Calculations on the yttrium molybdenum oxide Y5Mo2O12 [#5] with r²SCAN+U (remark: has imaginary modes) yield a softest phonon mode frequency (negative if unstable) of -237 1/cm, a largest phonon frequency in the Brillouin zone of 797 1/cm and a frequency of the uppermost LO branch as q → 0 of 796 1/cm.
With HSE06 + spin-orbit coupling, we obtain for hole-type charge carriers in Ag2HgSiSe3S [#8] a thermopower at 300 K for a doping level of 1e+18 cm⁻³ of 509 μV/K, a thermopower at 300 K for a doping level of 1e+19 cm⁻³ of 316 μV/K, a thermopower at 300 K for a doping level of 1e+20 cm⁻³ of 154 μV/K and a thermopower at 300 K for a doping level of 1e+21 cm⁻³ of 53 μV/K.